| formula | symmetry | case | method | remark | result |
|---|---|---|---|---|---|
| YbAl2Ge2 | P-3m1 | (0001) surface, ending in Al over Ge | r2SCAN meta-GGA | - | change in distance of the outermost Al atoms from the slab midplane on relaxation -0.18 Å |
| NaCl-type yttrium monotelluride | - | (110)-oriented surface, terminated by a half layer of YTe, with YTe beneath | r²SCAN+rVV10 | - | vacuum work function 2.9 eV |
| TiO2 (titanium(IV) oxide) | I41/amd | Mo hopping between interstitial positions, anatase, charge state +6 | HSE06 hybrid DFT | - | 3D migration energy barrier Em 2.67 eV |
| AgInP2Se6 | P-31c | S on Se's site, in the growth that favours it most | r²SCAN+rVV10 with HSE06 band edges | - | formation energy at the VBM for charge state +1 -0.06 eV; formation energy at the VBM for charge state 0 0.04 eV; formation energy at the VBM for charge state -1 2.11 eV |
| diamond cubic Si | Fd-3m | Ge on Si's site next to interstitial H | HSE06 hybrid DFT | - | metastable donor level (+1/0) above Ev 0.96 eV; metastable donor level (+1/0) below Ec 0.18 eV; metastable acceptor level (0/-1) above Ev 0.49 eV; metastable acceptor level (0/-1) below Ec 0.65 eV |
| Co2Gd3Ge4 | C2/m | (010)-oriented surface, Co2Gd3Ge4-terminated, with Co2Gd3Ge4 beneath | r2SCAN meta-GGA | - | sphere-integrated magnetic moment of the topmost cobalt atoms 1.73 μ_B; sphere-integrated magnetic moment of the topmost gadolinium atoms 7.10 μ_B |
| CaGeMg3N4 | Cm | Mg vacancy (V(Mg)), lattice site 2a (0.79 0 0.15), host decomposition products as atomic reservoirs | r²SCAN with HSE06 band edges | - | formation energy at the VBM for charge state +2 3.71 eV; formation energy at the VBM for charge state -1 5.22 eV; formation energy at the VBM for charge state -2 6.36 eV |
| MgCdTe2 | P3m1 | F on Te's site, site 1b at 1/3 2/3 0.12 | r²SCAN+rVV10 with HSE06 band edges | - | transition level (+1/-1) above Ev 1.57 eV; transition level (+1/-1) below Ec 0.65 eV |
| SrGa2O4 | P21/c | Cl on O's site, site 4e at 0.19 0.72 0.42, in the growth that favours it most | r²SCAN with HSE06 band edges | further charges may be stable | formation energy at the VBM for charge state +1 -1.83 eV; formation energy at the VBM for charge state -1 6.98 eV |
| GaAs | - | Si migration by the interstitial mechanism, zinc-blende, charge 0 | RPA+ on HSE06's orbitals | - | energy barrier for migration in three dimensions 0.85 eV |
| cubic indium sesquioxide | - | vacancy–Zn complex (V(In)–Zn(In)) | PBE0 | Zn_In–v_In(-4) may not be converged | metastable transition level (-3/-4) above Ev 2.91 eV |
| Ag2Al3Y3 | Cmcm | (100)-oriented surface, Ag2Al3Y3-terminated, with Ag2Al3Y3 beneath | r2SCAN meta-GGA | - | change in distance of the outermost Y atoms from the slab midplane on relaxation -0.12 Å; change in distance of the outermost Ag atoms from the slab midplane on relaxation -0.04 Å |
| HfZrO4 (hafnium zirconate) | Pc | La–C complex (La(Zr)–C(O)), ordered mixed crystal | HSE06 hybrid DFT | the host may rearrange around C_O–La_Zr(+3) | transition level (+3/+1) above Ev 2.92 eV; transition level (+3/+1) below Ec 2.66 eV |
| BaGe2Ni2 | I4/mmm | (110)-oriented surface, terminated by a half layer of BaGe2, with 2 Ni beneath | r2SCAN meta-GGA | - | mean tensile surface stress (τ11 + τ22)/2 0.4 N/m |
| F2Sr2Te | I4/mmm | substitutional N on the Te site (N(Te)), defect formation energy minimized over growth conditions | r²SCAN with HSE06 band edges | - | formation energy with the Fermi level at midgap 2.14 eV |
| AlLa3S7Zn | P63 | Zn-on-Al antisite defect (Zn(Al)) | HSE06 hybrid DFT | - | transition level (+1/-1) above Ev 0.59 eV; transition level (+1/-1) below Ec 2.72 eV |